DFT-r2SCAN predicts that an In atom (bonded to 5 O; 3.96 Å from the defect) at an O vacancy (charge 0; the missing O was bonded to 2 In, 1 Ga and 1 Zn; nearest metals In at 2.1 Å, Zn at 2.2 Å, In at 2.3 Å, Ga at 2.4 Å and Zn at 3.3 Å) in amorphous form of InGaZnO4 (remark: not checked against measurements; a learned potential made the glass; with the core hole its sign may differ) has a ΔEB(In 1s, initial state) with respect to the pristine-film In average of -0.16 eV and a ΔEB(In 1s, initial state) with respect to the same site in the defect-free cell of 0.01 eV.